Simulation summary

r2SCAN gives an In atom (with a share of the trapped electrons; neighbours O at 2.17, 2.21, 2.28, 2.29 and 2.33 Å; nearest metal In at 2.84 Å; 3.04 Å from the defect) at interstitial H (charge -1; as a hydroxyl; nearest metals Zn at 2.5 Å, In at 2.7 Å, In at 2.8 Å, In at 3.0 Å and Zn at 3.1 Å) in a-InGaZnO (In:Ga:Zn = 2:1:2) (remark: not checked against measurements; a learned potential made the glass; metals trap two of the electrons, and in HSE06 such forms are almost never as stable as charge +1; includes a lasting rearrangement of the glass; without the cell's charged background, about 0.2 eV higher per unit of positive charge; with the core hole its sign may differ) an initial-state In 1s binding-energy shift (relative to its element's mean in the defect-free film) of 0.48 eV and an initial-state In 1s binding-energy shift (relative to the same atom without the defect) of 0.05 eV.

r2SCAN predicts that an In atom (bonded to 6 O; 2.47 Å from the defect) at an O vacancy (charge +2; the missing O was bonded to 4 In; nearest metals In at 2.0 Å, In at 2.3 Å, In at 2.5 Å, In at 2.6 Å and In at 3.1 Å) in a-InGaZnO (In:Ga:Zn = 4:1:1) (remark: not checked against measurements; a learned potential made the glass; includes a lasting rearrangement of the glass; without the cell's charged background, about 0.2 eV higher per unit of positive charge; with the core hole its sign may differ) has an initial-state In 1s binding-energy shift (relative to its element's mean in the defect-free film) of 0.52 eV and an initial-state In 1s binding-energy shift (relative to the same atom without the defect) of 0.38 eV.